| Formula | Symmetry | System | Functional | Remark | Total magnetic moment per atom [μB per atom] |
|---|---|---|---|---|---|
| PrAgAl3 | I4mm | +1.5% biaxial strain in the (100) plane | PBEsol+U | - | 0.41 |
| ErRbS₂ | P6₃/mmc, no. 194 | with the lattice vectors of CsErS₂ | HISS | - | 0.75 |
| Fe₂BiF₉ | P321, no. 150 | - | hybrid DFT (HSE06) | not the ground state | 0.83 |
| Cu₂AgCo₂ | I4mm, no. 107 | - | DFT (LDA) | - | 0.58 |
| Ir₃Fe | Pm-3m, no. 221 | +2.25% uniaxial strain parallel to [110] | DFT-PBEsol | - | 0.00 |
| CdCo₂RhSc₄ | R-3m, no. 166 | - | r2SCAN+rVV10 | - | 0.17 |
| Ru₂MnMg | R-3m, no. 166 | - | AM05 | - | 0.00 |
| V₂NdBaO₅ | P4/mmm, no. 123 | - | DFT (r2SCAN) | doubtful: the run may have ended in a false, metastable or unconverged electronic or spin state | 0.85 |